Computed values

Task: estimate the derived from AMSET without the carriers' screening of phonons (r²SCAN's bands fitted to HSE06's, with spin-orbit coupling), and from the phonons' Boltzmann equation (r²SCAN) result for Cd3Te2S (P3m1).
Answer: ZT_max (n-type, T = 600 K, κph scaled from 300 K) 0.131

Task: estimate the derived from AMSET without the carriers' screening of phonons (r²SCAN's bands fitted to HSE06's, with spin-orbit coupling), and from the phonons' Boltzmann equation (r²SCAN+rVV10) result for HgCd2Se3 (Cc).
Answer: ZT_max (n-type, T = 600 K, κph scaled from 300 K) 0.54

Task: estimate the derived from AMSET without the carriers' screening of phonons (r²SCAN's bands fitted to HSE06's, with spin-orbit coupling), and from the phonons' Boltzmann equation (r²SCAN+rVV10) result for ZnSc2Se4 (Fd-3m).
Answer: ZT_max (n-type, T = 600 K, κph scaled from 300 K) 0.067

Q: What does derived from AMSET without the carriers' screening of phonons (r²SCAN's bands fitted to HSE06's, with spin-orbit coupling), and from the phonons' Boltzmann equation (r²SCAN+rVV10) give for BaLaCuTe3 (Pnma)?
A: The ZT_max (n-type, T = 600 K, κph scaled from 300 K) is 0.294.

Task: estimate the derived from AMSET without the carriers' screening of phonons (r²SCAN's bands fitted to HSE06's, with spin-orbit coupling), and from the phonons' Boltzmann equation (r²SCAN+rVV10) result for NaBiTe2 (R-3m).
Answer: ZT_max (n-type, T = 600 K, κph scaled from 300 K) 0.307

Q: What does derived from AMSET without the carriers' screening of phonons (r²SCAN's bands fitted to HSE06's, with spin-orbit coupling), and from the phonons' Boltzmann equation (r²SCAN+rVV10) give for TlBiSe2 (R-3m)?
A: The ZT_max (n-type, T = 600 K, κph scaled from 300 K) is 0.609.

Q: What does derived from AMSET without the carriers' screening of phonons (r²SCAN's bands fitted to HSE06's, with spin-orbit coupling), and from the phonons' Boltzmann equation (r²SCAN+rVV10) give for MgBeTe2 (I-42d)?
A: The ZT_max (n-type, T = 600 K, κph scaled from 300 K) is 0.057.

Task: estimate the derived from AMSET without the carriers' screening of phonons (r²SCAN's bands fitted to HSE06's, with spin-orbit coupling), and from the phonons' Boltzmann equation (r²SCAN) result for Na2AgP (Cmcm).
Answer: ZT_max (n-type, T = 600 K, κph scaled from 300 K) 0.54

Task: estimate the derived from AMSET without the carriers' screening of phonons (r²SCAN's bands fitted to HSE06's, with spin-orbit coupling), and from the phonons' Boltzmann equation (r²SCAN+rVV10) result for HgCd2Te3 (Cc).
Answer: ZT_max (n-type, T = 600 K, κph scaled from 300 K) 0.51

Task: estimate the derived from AMSET without the carriers' screening of phonons (r²SCAN's bands fitted to HSE06's, with spin-orbit coupling), and from the phonons' Boltzmann equation (r²SCAN) result for ZnIn2SnP4 (I-42m).
Answer: ZT_max (n-type, T = 600 K, κph scaled from 300 K) 0.0334

Task: estimate the derived from AMSET without the carriers' screening of phonons (r²SCAN's bands fitted to HSE06's, with spin-orbit coupling), and from the phonons' Boltzmann equation (r²SCAN) result for Ca6Sn2NF (Fm-3m).
Answer: ZT_max (n-type, T = 600 K, κph scaled from 300 K) 0.385

Q: What does derived from AMSET without the carriers' screening of phonons (r²SCAN's bands fitted to HSE06's, with spin-orbit coupling), and from the phonons' Boltzmann equation (r²SCAN) give for Cu2ZnSiSe2S2 (Pc) (temperature: 600, bands: hse06, carriers: electrons, doping: 19)?
A: The ZT_max (n-type, T = 600 K, κph scaled from 300 K) is 0.178.